{"formula": "tetragonal Sc-Ti-Ru compound ScTi2Ru3", "sg": "P4/mmm, no. 123", "case": "Ni(Ru) (next to 6 Ru and 8 Ti), 1 in 12", "xc": "PET-OMat-S (machine-learned potential)", "ΔE_sub [eV]": 0.65}
{"formula": "trigonal Pt-Cu-Al compound Pt4Cu2Al9", "sg": "P3m1, no. 156", "case": "Ga(Al) (site 6 of 9), 1 in 27", "xc": "r²SCAN", "ΔE_sub [eV]": 0.48}
{"formula": "cubic Ti-Sn compound Ti3Sn", "sg": "Pm-3m, no. 221", "case": "Au(Sn), 1 in 8", "xc": "MACE-MPA-0 (machine-learned potential)", "ΔE_sub [eV]": 0.26}
{"formula": "hexagonal Pd-Ag compound PdAg3", "sg": "P63/mmc, no. 194", "case": "Pt(Ag), 1 in 18", "xc": "AM05", "remark": "doubtful: it includes the strain energy of another functional's geometry", "ΔE_sub [eV]": 0.28}
{"formula": "wurtzite-stannite ZnCu2SiSe4", "case": "Ni(Cu), 1 in 8", "xc": "r²SCAN", "ΔE_sub [eV]": 0.51}
{"formula": "tetragonal Hf-Ta-Pt compound Hf2TaPt9", "sg": "P4/mmm, no. 123", "case": "Ti(Hf), 1 in 4", "xc": "PBEsol", "ΔE_sub [eV]": 0.72}
{"formula": "L12 Ir3Nb", "case": "Sc(Nb), 1 in 8", "xc": "vdW-DF-cx", "remark": "doubtful: it includes the strain energy of another functional's geometry", "ΔE_sub [eV]": -0.55}
{"formula": "tetragonal copper mercury gallium selenide CuHg2GaSe4", "sg": "I-4, no. 82", "case": "Sn(Ga), 1 in 5", "xc": "r²SCAN", "ΔE_sub [eV]": 1.40}
{"formula": "InAlBi2", "sg": "I-42d", "case": "Ge substituting for In, 1 in 8", "xc": "PBEsol", "ΔE_sub [eV]": 0.67}
{"formula": "rhombohedral platinum gallium germanide Pt6Ga8Ge", "sg": "R-3, no. 148", "case": "Ni(Pt), 1 in 12", "xc": "PBEsol", "ΔE_sub [eV]": 0.58}
{"formula": "orthorhombic Sr-Pt-Au-Ga compound Sr2Pt3AuGa4", "sg": "C222, no. 21", "case": "Al(Ga) (site 1 of 3), 1 in 12", "xc": "r²SCAN", "ΔE_sub [eV]": -0.27}
{"formula": "trigonal Bi3TeS2", "sg": "P-3m1, no. 164", "case": "C(S) (6-fold site), 1 in 12", "xc": "r2SCAN+rVV10", "remark": "doubtful", "ΔE_sub [eV]": 5.03}
{"formula": "RbFeS2", "sg": "Immm", "case": "Mn substituting for Fe, 1 in 8", "xc": "HSE06", "remark": "doubtful: it includes the strain energy of another functional's geometry", "ΔE_sub [eV]": 0.35}
{"formula": "IrSnSe", "sg": "P21/c", "case": "P substituting for Sn, 1 in 12", "xc": "PBEsol", "ΔE_sub [eV]": 0.73}
{"formula": "monoclinic strontium bismuth oxide SrBi2O4", "sg": "C2/m, no. 12", "case": "Br(O) (site 3 of 4), 1 in 16", "xc": "LDA", "remark": "doubtful: it includes the strain energy of another functional's geometry", "ΔE_sub [eV]": 2.47}
{"formula": "orthorhombic W-Ir-Rh compound WIrRh2", "sg": "Amm2, no. 38", "case": "Nb(W) (site 2 of 2), 1 in 8", "xc": "SCAN+rVV10", "remark": "doubtful: it includes the strain energy of another functional's geometry", "ΔE_sub [eV]": -1.40}
{"formula": "orthorhombic gallium aluminum antimonide Ga5AlSb6", "sg": "Pmm2, no. 25", "case": "Zn(Ga) (site 2 of 3), 1 in 10", "xc": "PBEsol", "ΔE_sub [eV]": 0.38}
{"formula": "tetragonal Bi2O2Te", "sg": "I4/mmm, no. 139", "case": "Rh(Bi), 1 in 10", "xc": "PBEsol", "ΔE_sub [eV]": 2.52}
{"formula": "tetragonal Eu-Zn compound EuZn11", "sg": "I41/amd, no. 141", "case": "Ni(Zn) (site 1 of 3), 1 in 22", "xc": "r²SCAN", "ΔE_sub [eV]": 0.08}
{"formula": "L12 Pt3Sn", "sg": "Pm-3m", "case": "Ag substituting for Sn, 1 in 8", "xc": "SevenNet-l3i5 (machine-learned potential)", "ΔE_sub [eV]": 1.49}
{"formula": "tetragonal magnesium indium selenide MgIn2Se4", "sg": "I-4, no. 82", "case": "Ge(In) (site 1 of 2), 1 in 10", "xc": "HSE06", "remark": "doubtful: it includes the strain energy of another functional's geometry", "ΔE_sub [eV]": 1.89}
{"formula": "L12 Rh3V", "case": "Mo(Rh), 1 in 24", "xc": "HSE06", "ΔE_sub [eV]": 0.83}
{"formula": "YSc3In2N6", "sg": "C2", "case": "O substituting for N (site 1 of 3), 1 in 18", "xc": "r2SCAN+D3(BJ)", "remark": "doubtful: it includes the strain energy of another functional's geometry", "ΔE_sub [eV]": -2.22}
{"formula": "cubic iron cobalt germanide Fe2CoGe", "sg": "F-43m, no. 216", "case": "Rh(Fe) (next to 4 Fe and 4 Ge), 1 in 16", "xc": "r²SCAN", "ΔE_sub [eV]": -1.00}
{"formula": "trigonal ruthenium nickel silicide RuNiSi", "sg": "P3m1, no. 156", "case": "Co(Ni) (next to 3 Ni, 6 Ru and 5 Si), 1 in 12", "xc": "r2SCAN+rVV10", "remark": "doubtful: it includes the strain energy of another functional's geometry", "ΔE_sub [eV]": 0.21}
{"formula": "CoPt3", "sg": "Pm-3m", "case": "Pd substituting for Pt, 1 in 24", "xc": "r2SCAN+rVV10", "remark": "doubtful: it includes the strain energy of another functional's geometry", "ΔE_sub [eV]": 0.15}
{"formula": "Ca2Zn3Ga4Si", "sg": "C222", "case": "Li substituting for Ga (site 2 of 3), 1 in 12", "xc": "PET-MAD-S 1.6 (machine-learned potential)", "ΔE_sub [eV]": 0.12}
{"formula": "β-Ge3N4", "case": "Zn(Ge), 1 in 18", "xc": "vdW-DF-cx", "remark": "doubtful: it includes the strain energy of another functional's geometry", "ΔE_sub [eV]": 2.90}
{"formula": "monoclinic hafnium tin oxide HfSn3O8", "sg": "Cm, no. 8", "case": "Nb(Sn) (site 1 of 3), 1 in 9", "xc": "PET-OMat-S (machine-learned potential)", "ΔE_sub [eV]": -2.27}
{"formula": "3R β-CuCNS", "case": "Sb(S), 1 in 8", "xc": "HSE06", "ΔE_sub [eV]": 2.15}
{"formula": "monoclinic ordered PbS0.5Se0.5", "sg": "Pm, no. 6", "case": "Te(S) (site 1 of 3), 1 in 12", "xc": "r2SCAN+rVV10", "ΔE_sub [eV]": 0.61}
{"formula": "ullmannite-type IrSbS", "case": "Br(S), 1 in 8", "xc": "HSE06", "remark": "doubtful: it includes the strain energy of another functional's geometry", "ΔE_sub [eV]": 2.45}